Calculated properties

crystal; symmetry; case; theory; remark; result
hexagonal boron nitride; -; carbon incorporated on the nitrogen sublattice; r²SCAN+rVV10; -; "number of unpaired electrons per defect of charge 0 1; number of unpaired electrons per defect of charge -1 0.0; C local moment for q = 0 (PAW sphere) 0.31 Bohr magnetons"
clean Ru(0001); -; "tetrakis(dimethylamido)hafnium adsorbed on a full inhibitor layer of chlorotrimethylsilane (bound by SiMe3Cl → SiC3H8Cl* + ½ H2; 1.9 per nm²), less one molecule per cell,, at a gas pressure of 10 Pa, in a 1.57 nm² simulation cell"; transition-state theory on r²SCAN+rVV10; "not checked against measurements; the inhibitors move aside, over an unknown barrier; the reference layer relaxed to a lower form; with estimated vibrations"; log₁₀ of the equilibrium fractional surface coverage of the undissociated molecule at 250 °C, reactions excluded 0.0
reaction Pt(cod)* → Pt(cyclo[CH2CH2CHCHCH2CHCHCH])* + H* on Si-terminated PtSi(011) (axes b < a < c); -; cod: 1,5-cyclooctadiene; optB88-vdW//rev-vdW-DF2; this method puts whole depositions too far uphill; reaction energy E_rxn, non-interacting separate adsorbates -0.61 eV
SiF2 adsorbed on hydroxylated monoclinic ZrO2(-111), with 4.5 bridging OH per nm²; -; coverage 0.75 per nm², intact; HSE06-D3//r²SCAN+rVV10; "not checked against measurements; a bond of the surface opens"; adsorption energy E_ads (negative = exothermic) -2.41 eV
Ir(acac)2 + O → Ir(CH3C(O)CC(CH3)O)(acac) + OH (all species adsorbed on Ir(211)); -; acac: acetylacetonate; RPBE//rev-vdW-DF2; "the barrier may be too low, as DFT didn't follow the whole path; the barrier may be far too high, as the path may not begin at the reactant's lowest pose"; E_act vs. separately adsorbed reactants 2.13 eV
gas-phase electron-impact dissociative ionization TiF(OH) + e⁻ → F⁺ + Ti(OH) + 2e⁻; -; -; r²SCAN-D4//ωB97X-D3(BJ); "not checked against measurements; a ground state's spin is unsure"; thermodynamic threshold (T = 0 K) 24.12 eV
gaseous Al(NEtMe)2; -; name: bis(ethylmethylamido)aluminium; binary-encounter-Bethe (BEB) theory on Hartree-Fock orbitals with an ωB97M-V threshold; not checked against measurements; "electron-impact ionisation rate coefficient for Maxwellian electrons at kT = 2 eV 1.1e-15 m³/s; electron-impact ionisation rate coefficient for Maxwellian electrons at kT = 3 eV 6.3e-15 m³/s; electron-impact ionisation rate coefficient for Maxwellian electrons at kT = 5 eV 3.4e-14 m³/s; electron-impact ionisation rate coefficient for Maxwellian electrons at kT = 10 eV 1.7e-13 m³/s"
gaseous BO; -; name: boron monoxide; ωB97M-V//ωB97X-D3(BJ); -; "B(2s) character of the hole left by vertical ionisation 60 %; B(2p) character of the hole left by vertical ionisation 25 %; O(2p) character of the hole left by vertical ionisation 10 %; proportion of the orbital vacated on vertical ionisation lying outside the occupied shells of the free atoms 6 %; root-mean-square (RMS) radius of the orbital from which the electron is removed in vertical ionization 1.1 angstrom"
HfO2:(V,N) in the polar Pca2₁ phase, 3.12% cation-site V and 1.56% anion-site N; -; fully relaxed (zero stress), one Hf31VO63N SQS realization, single ferroelectric domain, Voigt axes 1 ∥ long lattice vector and 3 ∥ P counted from fluorite; r²SCAN+rVV10; not checked against measurements; "piezoelectric modulus e33 -1.65 C/m2; piezoelectric modulus e31 -2.30 C/m2; piezoelectric modulus e32 -1.85 C/m2; piezoelectric modulus e15 -0.42 C/m2; piezoelectric modulus e24 0.57 C/m2"
Si(100)-(2×1) with two H atoms per dimer, one at each end; -; "C atom (in C4F5; bonded to 2 C, and to Si of the surface) of reacted hexafluorobutadiene (split into C4F5 (on Si) and F (on Si)), surface coverage 0.85 nm⁻²"; PBEsol ΔSCF on r²SCAN+rVV10 geometries; "not checked against measurements; other products may be lower"; core-level C 1s binding-energy shift (relative to C bonded to 2 C and F in gaseous C4F6) -4.58 eV
the reaction SiHI2* → SiHI* + I* on Si-terminated hexagonal MoSi2(10-11); -; -; harmonic transition-state theory on RPBE//rev-vdW-DF2; the surface itself rearranges; log10 of the reverse rate constant in s⁻¹ at 300 °C, per site at unit coverages 7.0
InGaZnO4 (amorphous); -; O atom (bonded to 2 In and 1 Ga at 1.81 to 2.32 Å), sample 5, generated by quenching, no defect introduced; LAK on r²SCAN geometries; "such values missed their lab check; a learned potential made the glass"; oxygen-17 quadrupolar coupling C_Q -4.46 MHz
6-cation-layer unsupported (101) slab of polar Pmn2_1 HfO2; -; indexed on a 3.4 × 5.1 × 3.8 Å cell, 1×2 cell, with 1 × (O²⁻ added on the positive face and O²⁻ taken off on the negative face) per 52 Å² cell; r²SCAN+rVV10; "not checked against measurements; it may have no barrier to the lower form; only metastable"; "distance between cation planes 1 and 2, counting from the positively polarised side 2.511 angstrom; distance between cation planes 2 and 3, counting from the positively polarised side 2.536 angstrom; distance between cation planes 3 and 4, counting from the positively polarised side 2.556 angstrom; distance between cation planes 4 and 5, counting from the positively polarised side 2.636 angstrom; distance between cation planes 5 and 6, counting from the positively polarised side 2.554 angstrom"
the gas-phase dissociation In(MeCp)Me2⁺ → InMe2⁺ + MeCp; -; -; ωB97M-V//ωB97X-D3(BJ); not checked against measurements; reaction energy for dissociation at 0 K 1.19 eV
amorphous SiO2 with 4.1 OH per nm²; -; "surface O atom (bonded to Si, and to Si of the adsorbate; 0.4 Å below the adsorbate-free surface's top heavy atom) beside the adsorbed product of the step O-H* + SiMe2(NMe2)2 → O-SiMe2(NMe2)* + HNMe2, coverage 0.69 per nm²"; r²SCAN+rVV10; "one small patch, and a learned potential made the glass; the surface is metastable, as it has a lower form; the product may have lower forms"; "r(O-Si) 1.60 angstrom; O–Si bond length to the adsorbate 1.64 angstrom"
monoclinic (P21/c) Hf0.5Zr0.5O2 with Zn on 3.12% of the cation sites and compensating vacancies on 1.56% of the O sites; -; clamped to the polar phase's (001) plane at -2% biaxial strain, in its own lowest orientation, one quasi-random Zr16Hf15ZnO63 cell; HSE06 on r²SCAN+rVV10 geometries; not checked against measurements; calculated band gap (counting any defect levels) 5.33 eV
Ruddlesden-Popper Sr3Ti2O7; -; (001) film at -0.5% biaxial strain, space group I4/mmm, the ideal Ruddlesden-Popper cell's axes a ≤ b, single domain at 0 K and fixed strain; r²SCAN+rVV10 with PBEsol's Born charges and ε∞; this method missed its lab check; "average static permittivity ⟨εs⟩ 76.6; static dielectric constant perpendicular to the film 29.2; static κ along the a axis 100; total (electronic + ionic) dielectric constant along b 100; total (ionic + electronic) dielectric constant in the c direction 29.2"
CaF2; Fm-3m; H on F's site; r2SCAN; may be far off, from a poor partition; "QTAIM charge of the H atom with the defect in the +2 charge state 0.72 e; QTAIM charge of the H atom with the defect in the 0 charge state -0.73 e; QTAIM charge of the H atom with the defect in the -2 charge state -0.72 e"
clean W(110); -; "MoCl5 adsorbed on a full inhibitor layer of butanoic acid (bound by nPrCOOH → C4H7O* + O* + ½ H2; 4.0 per nm²), less one molecule per cell,, in-plane cell area 1.48 nm²"; rev-vdW-DF2//r²SCAN+rVV10; not checked against measurements; energy of molecular adsorption, with negative values meaning bound -2.73 eV
Zr in place of Al at the 180° domain wall on (21-30) in wurtzite AlN; -; an IDB* with a kink every 2½ cells, whose step moves those kinks, charge +1, one defect per 82 Å² of wall; r²SCAN on r²SCAN+rVV10 geometries; "not checked against measurements; uncorrected for its images' field, which can attract the wall"; "activation energy of the single wall step that crosses the defect, taken in the easier direction 0.712 eV; Ea for the wall step through the defect, harder direction 0.724 eV; overall DW propagation barrier across the defect site (easier direction) 1.107 eV; overall energy barrier for the domain wall to pass the defect, harder direction 1.109 eV"
gas-phase dissociative ionization e⁻ + Mo(cod) → Mo⁺ + cod + 2 e⁻; -; cod: 1,5-cyclooctadiene; ωB97M-V//ωB97X-D3(BJ); "not checked against measurements; far from the other functionals"; thermodynamic threshold (T = 0 K) 8.48 eV
aqueous cleavage of the Ge-Si bond of GeH2-Si on an edge of a ten-atom cage cut from silicon and capped with H, as on a (100) face, with Si elsewhere (a cluster model of SiGe) by HF; -; 3 additional explicit water molecules, 1 M etchant, direct pathway without adduct formation; ωB97M-V/SMD//B3LYP-D4; this method missed its lab check; "electronic energy change on forming the reactant complex from the isolated reactants -22.1 kJ mol⁻¹; electronic energy of the transition state relative to the separated reactants (Ge-F forms, Ge-Si breaks and 4 H transfers) 127.5 kJ/mol; electronic energy of the exit-channel complex relative to the separated-reactant asymptote -2.7 kJ mol⁻¹"
bare W(110) versus amorphous SiO2 with 4.1 OH per nm²; -; initial uptake of isopropoxodimethylaluminium with no inhibitor, precursor at 10 Pa; transition-state theory on r²SCAN+rVV10 (no better than guessing on published processes); "this method missed its lab check on sticking probabilities; first steps on ideal surfaces, not a film's selectivity; one patch of a glass that a learned potential made; the reference surface relaxed to a lower form; the slab has a lower form; this approach missed its lab check on selectivity; uptake on SiO2 may be too high; uptake on W(110) may be too high"; "decadic logarithm of the uptake rate ratio r(W(110))/r(SiO2) at 150 °C 0.0; decadic logarithm of the uptake rate ratio r(W(110))/r(SiO2) at 250 °C 0.0; decadic logarithm of the uptake rate ratio r(W(110))/r(SiO2) at 350 °C 0.0"
Hf0.5Zr0.5O2:(Y,F) in the polar Pca2₁ phase, 6.25% cation-site Y and 3.12% anion-site F; -; unstressed, a single quasi-random Hf15Zr15Y2O62F2 supercell, uniform P reversal in which polar and spacer layers trade places; r²SCAN+rVV10; -; "VTS per cation 34.02 Å^3; calculated band gap (at the transition state) 4.75 eV"
tetragonal (P42/nmc) ZrO2 with Al on 6.25% of the cation sites, Ge on 3.12% of the cation sites and compensating vacancies on 1.56% of the O sites; -; stress-free, one quasi-random Zr29Al2GeO63 cell; r2SCAN; not checked against measurements; calculated band gap (counting any defect levels) 4.37 eV
wz-GaN with a cation-site Sc concentration of 50%; -; film orientation (0001), biaxial strain -3%, one Ga24Sc24N48 SQS, switching path: uniform, via layered hexagonal; PBEsol; -; spontaneous polarization Ps (half the switched charge along c) 120.7 μC/cm²
IrAl; Pm-3m; suspended (110)-oriented film, 0.64 nm in thickness,, slab of 3 atomic layers, ordered F adlayer (7.9 atoms/nm²) on the top surface; PBEsol on rescaled r²SCAN geometries; not checked against measurements; adsorption energy per F atom relative to ½ F2 (negative = bound, no ZPE) -3.37 eV
gas-phase transition state en route from WOCl4 and BH3 to the addition product WH(BH2O)Cl4; -; reaction step 2 of 2 on the singlet potential energy surface; ωB97X-D3(BJ); -; "length of the B–H bond that is cleaved in the reaction 2.35 angstrom; B-H Mayer bond order (bond broken by the reaction) 0.04; W-H bond distance (bond that forms during the reaction) 1.71 angstrom; W-H Mayer bond order (bond formed by the reaction) 0.86; B-O bond distance (bond that forms during the reaction) 1.39 angstrom; B-O Mayer bond order (bond formed by the reaction) 1.00"
H_i defect in amorphous In-Zn oxide, cation ratio In:Zn = 1:5; -; 24 sites able to capture electrons sampled, EF − E_CBM = 0; r2SCAN; a learned potential made the glass; share of sites most stable in charge state +1 100 %
gas-phase ion-pair formation e⁻ + NbO(OMe)2 → Nb(OMe)2⁺ + O⁻ + e⁻; -; -; CCSD(T)//ωB97X-D3(BJ); "not checked against measurements; some of this molecule's thresholds have a large triples correction"; thermodynamic threshold (T = 0 K) 12.71 eV
amorphous phase of In-Ga-Zn-O with 10:1:1 cation stoichiometry; -; "O atom (bonded to 3 In and 1 Zn; 2.70 Å from the defect) at an O vacancy holding two H (charge 0; as two H on metals; the missing O was bonded to 3 In and 1 Zn; nearest metals In at 2.1 Å, In at 2.2 Å, Zn at 2.3 Å, In at 3.1 Å and In at 3.2 Å)"; HSE06 on r²SCAN geometries; "such values missed their lab check; a learned potential made the glass"; oxygen-17 quadrupolar coupling C_Q 1.94 MHz
substitutional F at the O site in a-InGaZnO with In:Ga:Zn = 2:3:1; -; O position with first-shell In at 2.05, 2.08, 2.11 Å in the undefected host, EF at the CB minimum, (1/2)F2 and (1/2)O2 as energy references; HSE06; "a learned potential made the glass; not checked against measurements; one site in one model"; formation energy in charge state +1 -1.33 eV